Simulation summary

When Ru(0001)-supported Al6 cluster (unreacted with the surface) is calculated with RPBE (remark: the same calculation in r2SCAN+rVV10 missed its lab check; a much lower form may have been missed; a larger cell may hold a lower, longer shape), the energy of the heaped or upright form less the flat-lying form is 2.74 eV.

We ran PBEsol on a 2-atom Zn cluster on bare AlN(10-10) (unreacted with the surface) (remark: the same calculation in r2SCAN+rVV10 missed its lab check; the heaped form may be barely stable, or a saddle) and found that its energy of the heaped or upright form less the flat-lying form is 0.51 eV.

We ran r²SCAN+rVV10 on iridium cluster (n = 3) on a bare TiC(100) substrate (unreacted with the surface) (remark: this method missed its lab check) and found that its energy of the heaped or upright form less the flat-lying form is 1.78 eV.

When Ir4 cluster adsorbed on the clean (-111) surface of monoclinic HfO2 (unreacted with the surface) is calculated with r²SCAN+rVV10 (remark: this method missed its lab check), the energy of the heaped or upright form less the flat-lying form is -0.16 eV.

We ran PBEsol on W(110)-supported Bi3 cluster (unreacted with the surface) (remark: the same calculation in r2SCAN+rVV10 missed its lab check) and found that its energy of the heaped or upright form less the flat-lying form is 3.26 eV.

We ran PBEsol on Ta(110)-supported Au3 cluster (unreacted with the surface) (remark: the same calculation in r2SCAN+rVV10 missed its lab check) and found that its energy of the heaped or upright form less the flat-lying form is 1.79 eV.

We ran r²SCAN+rVV10 on a cluster of 4 Mo atoms on TiN(111) where the next N layer is replaced in full by F (unreacted with the surface) (remark: this method missed its lab check; a larger cell may hold a lower, longer shape; rests on an intact structure that is metastable against reacting with the surface; an idealized termination; the flat form isn't level) and found that its energy of the heaped or upright form less the flat-lying form is -0.20 eV.

When a 6-atom iridium nucleus on the graphene surface (unreacted with the surface) is calculated with r²SCAN+rVV10 (remark: this method missed its lab check), the energy of the heaped or upright form less the flat-lying form is -1.04 eV.

When Cu4 cluster on H-terminated Si(110) (one H per top Si atom) (unreacted with the surface) is calculated with r²SCAN+rVV10 (remark: this method missed its lab check; rests on an intact structure that is metastable against reacting with the surface), the energy of the heaped or upright form less the flat-lying form is -0.42 eV.

We ran rev-vdW-DF2 on a 6-atom Cu cluster on β-Si3N4(0001) with 6.0 Si-H and 6.0 NH per nm² (unreacted with the surface) (remark: the same calculation in r2SCAN+rVV10 missed its lab check; rests on an intact structure that is metastable against reacting with the surface; the flat form isn't level) and found that its energy of the heaped or upright form less the flat-lying form is -0.47 eV.

When iridium cluster (n = 2) on a bare WC(0001) substrate with an tungsten-terminated surface (unreacted with the surface) is calculated with PBEsol (remark: the same calculation in r2SCAN+rVV10 missed its lab check), the energy of the heaped or upright form less the flat-lying form is 4.77 eV.

When Mo(110)-supported Pd6 cluster (unreacted with the surface) is calculated with r²SCAN+rVV10 (remark: this method missed its lab check), the energy of the heaped or upright form less the flat-lying form is 1.74 eV.

When copper cluster (n = 2) on a bare InP(110) substrate (unreacted with the surface) is calculated with r²SCAN+rVV10 (remark: this method missed its lab check; rests on an intact structure that is metastable against reacting with the surface), the energy of the heaped or upright form less the flat-lying form is 0.94 eV.

We ran PBEsol on Ti(0001)-supported Sb4 cluster (unreacted with the surface) (remark: the same calculation in r2SCAN+rVV10 missed its lab check; the program warned about an electronic state; the slab's magnetism may be an artefact) and found that its energy of the heaped or upright form less the flat-lying form is 4.69 eV.

When a supported Co_6 cluster on bare θ-TaN(0001), Ta-terminated (unreacted with the surface) is calculated with r²SCAN+rVV10 (remark: this method missed its lab check; the program warned about an electronic state; the slab's magnetism may be an artefact), the energy of the heaped or upright form less the flat-lying form is 1.53 eV.

We ran PBEsol on a 6-atom Ru cluster on bare monoclinic ZrO2(-111) (unreacted with the surface) (remark: the same calculation in r2SCAN+rVV10 missed its lab check; the flat form isn't level) and found that its energy of the heaped or upright form less the flat-lying form is -1.99 eV.